Simulation summary

Al2O3 (amorphous, 7.2 surface OH per nm²), C atom (bonded to 2 H, O and C; one of 3 alike) of intact adsorbed (3-aminopropyl)triethoxysilane, coverage 0.45 per nm²
functional: PBEsol ΔSCF on r2SCAN+rVV10 geometries
remark: its lab check passed, but had no case like this; one small patch, and a learned potential made the glass; the surface is metastable, as it has a lower form
binding energy Eb of the carbon 1s level with respect to the vacuum level of the surface without adsorbates (calibrated to one measured line): 291.73 eV